First-principles data

monoclinic hafnium(IV) oxide (space group P21/c), Cr dopant on a Hf site (Cr_Hf), M_tot = 2 μ_B at q = 0, M_tot = 3 μ_B at q = -1 by DD-r2SCAN (remark: the host also self-traps holes; such barriers missed their lab check, and real ones can be far lower) -> classical activation energy for hole capture at charge -1, from the CC diagram 0.12 eV, Marcus-theory energy barrier to hole capture, initial charge -1 0.04 eV
beta-trisilicon tetranitride, Pd dopant on a Si site (Pd_Si), M_tot = 1 μ_B at q = -3, M_tot = 0 μ_B at q = -4 by r2SCAN meta-GGA (remark: an unsure charge correction; such barriers missed their lab check, and real ones can be far lower) -> classical electron capture barrier at charge -3 from the configuration coordinate diagram 0.01 eV, non-radiative electron-capture barrier by Marcus theory, starting from charge state -3 0.01 eV, Marcus-theory energy barrier to hole capture, initial charge -4 1.96 eV